[ωB97M-V/SMD//B3LYP-D4] third intermediate in the aqueous cleavage of the Ge-Si bond of Ge(SiH3)F2-SiH3 (a cluster model of SiGe) by F⁻, 3 further explicit waters, etchant at 1 mol/L, associative path; at this point: with the bond broken and a new group on the center: charge of the central Ge in Knizia's intrinsic atomic orbital scheme = 1.43 e, IAO atomic charge on the departing Si atom = -0.24 e, Wiberg bond index of the newly formed Ge–O bond = 0.42
[RPBE//rev-vdW-DF2] *N2O → *NO + *N over Co(0001): E_TS relative to the gas-phase reactant = 0.66 eV
[scalar-relativistic r²SCAN] isolated neutral P–Pb atom pair, lowest-energy electronic state found: HOMO eigenvalue at an interatomic distance of 1.3 Å = -4.34 eV, HOMO eigenvalue at an interatomic distance of 1.4 Å = -4.67 eV, HOMO eigenvalue at an interatomic distance of 1.5 Å = -5.02 eV, HOMO eigenvalue at an interatomic distance of 1.6 Å = -5.37 eV, HOMO eigenvalue at an interatomic distance of 1.8 Å = -5.98 eV, HOMO eigenvalue at an interatomic distance of 2 Å = -6.01 eV
[ωB97M-V/SMD//B3LYP-D4 with no outer waters] the aqueous equilibrium [Ti(OH)4(H2O)2] + C9H7NO ⇌ [Ti(C9H6NO)(OH)3(H2O)] + 2 H2O, ligand, in any protonation state: 8-hydroxyquinolinate (remark: not checked against measurements, and ωB97M-V/SMD's mean absolute error on binding constants is 8.1 log units): log K_eq at 25 °C = 9.0, standard free energy of reaction (ΔG°_r, 25 °C) = -51.2 kJ/mol